First-principles data

crystal  space group  case  expt.  method  remark  E_surf [J/m^2]
LaYSc2O6(010)  Cm  6.8 Å film  -  LDA  -  1.4
ordered CoGe0.5Si0.5(001)  P2_1  13.4 Å film  -  LDA  -  2.4
α-PbO2-type SnO2  Pbcn  (001) surface, 7.9 Å film  -  LDA  doubtful: it includes the strain energy of another functional's geometry  1.8
RuNiAl3(110)  I4mm  6.5 Å film  -  PBE  doubtful: it includes the strain energy of another functional's geometry  1.6
B1 scandium monosulfide(110)  -  5.5 Å film  -  optB86b-vdW  doubtful: it includes the strain energy of another functional's geometry  1.3
PtNiSiGe  P21  (100) surface, 10.8 Å film  -  PW91  doubtful: it includes the strain energy of another functional's geometry  1.6
ScIn2N3  Cmc21  (100) surface, 10.7 Å film  -  LDA  doubtful: it includes the strain energy of another functional's geometry  1.6
LaRhSi3(100)  I4mm  8.5 Å film  -  MACE-MPA-0 (machine-learned potential)  -  1.1
Fe5Co4Ni(110)  P4/mmm  4.0 Å film  -  PET-OMat-S (machine-learned potential)  -  2.1
rhombohedral aluminum carbide(11-20)  -  6.7 Å film  -  rev-vdW-DF2  doubtful: it includes the strain energy of another functional's geometry  2.0
Ru2CoSn  Fm-3m  (110) surface, 4.4 Å film  -  PBE  -  1.4
CuPt-ordered Ga0.5Al0.5As(11-20)  -  4.1 Å film  -  PET-OMat-S (machine-learned potential)  -  0.5
PbCdSSe(11-20)  R3m  6.2 Å film  -  PBE  -  0.2
half-Heusler YAuPb(110)  -  11.9 Å film  -  r2SCAN  doubtful: it includes the strain energy of another functional's geometry  1.2
magnesium oxide (MgO)  -  (001) facet, 16.8 Å film  surface energy 1.2 J/m² (rock-salt, (001) face)  rigid-ion Morse (force field)  -  1.1
Ta2TiC3(001)  Immm  18.8 Å film  -  MACE-MPA-0 (machine-learned potential)  -  3.2
NaBiS2  R-3m  (11-20) surface, 16.1 Å film  -  PBE  doubtful: it includes the strain energy of another functional's geometry  0.4
rock-salt lead selenide(110)  Fm-3m  8.7 Å film  -  r2SCAN  doubtful: it includes the strain energy of another functional's geometry  0.3
Fe2Mn(001)  I4/mmm  21.1 Å film  -  PBEsol  doubtful  3.2
AgGaAsBr(010)  Cc  12.5 Å film  -  optB88-vdW  doubtful: it includes the strain energy of another functional's geometry  0.3
Lu  P63/mmc  (11-20) surface, 8.6 Å film  -  r2SCAN  -  1.2
Hg2AsI(11-20)  R3m  4.5 Å film  -  PBEsol  -  0.1
diiron arsenide (Fe2As)  P4/nmm  (100) facet, 5.4 Å film  -  WC  doubtful: it includes the strain energy of another functional's geometry  2.2
matlockite-type barium hydride chloride(100)  -  10.9 Å film  -  PBE  doubtful: it includes the strain energy of another functional's geometry  0.4